Computed values

- Heusler LuAu2In: DFT (PBEsol) electronic DOS in a window of about ±0.4 eV centered on the Fermi energy 0.368 states/eV per atom, ħω_p (directional average) 6.716 eV, product of resistivity and electron mean free path, averaged over directions 10.71 10⁻¹⁶ Ω m²
- Ag, slab cut parallel to the (0001) plane, thickness ≈ 7 Å: DFT (PBEsol) work function Φ 4.6 eV
- sodium lithium sulfide (NaLiS2) (space group No. 12), (010)-oriented surface, 6.9 Å thick: DFT (PBEsol) surface energy σ 0.5 J/m2
- NbV3S4Se4, 2D sheet: DFT (PBE) (remark: doubtful) magnetization M 0.2 μB per atom